At the r2SCAN+rVV10 level, the etch step (*N)SiF3 + HF(g) → *NH + SiF4(g) (HF breaking the last Si-N back bond; once the site has reacted with 2 HF) on amorphous Si3N4 with 4.3 NH2 and 4.3 NH per nm² (at the Si that starts bonded to F at 1.58, F at 1.58, F at 1.58 and N at 1.67 Å, whose 1.67 Å bond breaks, 1.16 nm² cell) (remark: one patch of a glass that a learned potential made; one site of one small amorphous model; the surface is metastable, as it has a lower form) shows a slab valence band maximum (VBM) including surface states, relative to vacuum, before reaction of -5.13 eV and a LUMO level of the slab before the etch step (E_vac = 0) of -1.17 eV. According to r2SCAN+rVV10, the etch step Cl2(g) → Cl (on a further Ge) + Cl (on a further Si), with the surface's Ge-Si parted (the first reaction of Cl2 near the Si-Ge dimer bond of (*GeH)(*Si)2SiH) on (100) surface of Si0.5Ge0.5 in the 2×1 reconstruction with one H at each end of every dimer (at a site with one Si that starts bonded to H at 1.49, Si at 2.35, Si at 2.36 and Ge at 2.46 Å, 1.22 nm² cell) (remark: its k-points omit Γ, so the gap may be too wide; one random arrangement of the alloy) has a slab valence band maximum (VBM) including surface states, relative to vacuum, before reaction of -5.06 eV and a LUMO level of the slab before the etch step (E_vac = 0) of -3.38 eV. According to r2SCAN+rVV10, the etch step (*O)2Si(OH)2 + H2O(g) + H2O(g) → (*O)Si(OH)3 + *OH + H2O(g) (H2O breaking the Si-O back bond, with a second H2O as the proton's relay; once the site has reacted with 1 H2O) on a-SiO2 (1.4 free OH nm⁻²) (initial d(Si-O) = 1.61, 1.63, 1.63, 1.64 Å at the reacting Si, 1.61 Å bond broken, cell area 1.45 nm²) (remark: one patch of a glass that a learned potential made; one site of one small amorphous model; the surface is metastable, as it has a lower form) has a slab valence band maximum (VBM) including surface states, relative to vacuum, before reaction of -7.82 eV, a LUMO level of the slab before the etch step (E_vac = 0) of -1.82 eV, an E_HOMO of the reacted slab (E_vac = 0, any gas product removed) of -7.82 eV and a lowest unoccupied eigenvalue of the reacted slab, referenced to the vacuum level, with no gas-phase products present of -2.03 eV.